Compound  Symmetry  Case  Method  Remark  ⁷³Ge Fermi contact hyperfine interaction [MHz]  ⁷³Ge anisotropic hf coupling A_aniso (A∥ = A_iso + 2A_aniso) [MHz]
α-quartz GeO2  P3121  Ge-site Mg (MgGe), charge -1, spin 1/2, about C2 symmetry, nucleus: Ge with 4 O at 1.74 to 1.75 Å, 3.74 Å from the atom with the most spin, mean of 2 alike  HSE  the isotropic part lacks core polarization  0.53  -0.03
zincblende Si0.5Ge0.5  F-43m  Si-site Pt (PtSi), an ordered alloy, charge +1, spin 1/2, about C3v symmetry, nucleus: Ge with 4 Si at 2.40 to 2.41 Å, 6.12 Å from the atom with the most spin, mean of 3 alike  PBEsol on HSE06 geometries  sensitive to the k-mesh; the isotropic part lacks core polarization  -5.53  -0.85
Ge-I  -  S–vacancy pair (SGe–VGe), at the measured lattice, charge +1, spin 1/2, about Cs symmetry, nucleus: Ge with 4 Ge at 2.44 to 2.48 Å, 2.48 Å from the atom with the most spin, mean of 2 alike  PBEsol on HSE06 geometries  probably depends on the cell's size; sensitive to the k-mesh; rough, as it's sensitive to the k-mesh; the isotropic part lacks core polarization  -8.40  -1.86